Computed values

Q: What does RPBE give for Sb16Te3 (R-3m) (remark: on (0001))?
A: The Cdl (RPBE) is 12.8 μF/cm² and the PZC (RPBE) is -0.59 V.

Q: What does RPBE give for In3Te4 (R-3m) (remark: on (0001))?
A: The Cdl (RPBE) is 12.0 μF/cm² and the PZC (RPBE) is 0.09 V.

Q: What does RPBE give for Ru4ZnP2 (Pnma) (remark: on (100))?
A: The Cdl (RPBE) is 13.9 μF/cm² and the PZC (RPBE) is -0.26 V.

Task: estimate the RPBE result for PdAg2Se (Cmcm) (remark: on (010)).
Answer: Cdl (RPBE) 9.3 μF/cm² and PZC (RPBE) -0.30 V

Q: What does RPBE give for FeCo4Al3 (P4/mmm) (remark: on (110))?
A: The Cdl (RPBE) is 17.4 μF/cm² and the PZC (RPBE) is -0.10 V.

Task: estimate the RPBE result for PtTl (P6_3/mmc) (remark: on (10−10)).
Answer: Cdl (RPBE) 16.2 μF/cm² and PZC (RPBE) -0.59 V

Q: What does RPBE give for Rb3Pt4Tl4 (I-43m) (remark: on (110))?
A: The Cdl (RPBE) is 22.0 μF/cm² and the PZC (RPBE) is -2.76 V.

Q: What does RPBE give for KPbBi (Imm2) (remark: on (001))?
A: The Cdl (RPBE) is 11.1 μF/cm² and the PZC (RPBE) is -2.15 V.

Q: What does RPBE give for Fe2Co3Ge (P-3m1) (remark: on (0001))?
A: The Cdl (RPBE) is 19.2 μF/cm² and the PZC (RPBE) is -0.47 V.

Task: estimate the RPBE result for ZnSnBiSb (R3m) (remark: on (0001)).
Answer: Cdl (RPBE) 14.1 μF/cm² and PZC (RPBE) -0.72 V

Task: estimate the RPBE result for Pd4S (tetrapalladium sulfide) (P-42_1c) (remark: on (112)).
Answer: Cdl (RPBE) 14.3 μF/cm² and PZC (RPBE) 0.18 V

Q: What does RPBE give for FeCo2 (P4/mmm) (remark: on (110))?
A: The Cdl (RPBE) is 21.0 μF/cm² and the PZC (RPBE) is -0.16 V.

Task: estimate the RPBE result for Sn3Sb4 (R-3m) (remark: on (0001)).
Answer: Cdl (RPBE) 15.6 μF/cm² and PZC (RPBE) -0.66 V

Task: estimate the RPBE result for Chevrel-phase Mo3Te4 (remark: on (10−11)).
Answer: Cdl (RPBE) 15.4 μF/cm² and PZC (RPBE) 0.00 V

Task: estimate the RPBE result for Pt2Au (P-3m1) (remark: on (0001)).
Answer: Cdl (RPBE) 13.8 μF/cm² and PZC (RPBE) 0.71 V

Task: estimate the RPBE result for Sn3Se4 (R-3m) (remark: on (0001)).
Answer: Cdl (RPBE) 13.1 μF/cm² and PZC (RPBE) 0.25 V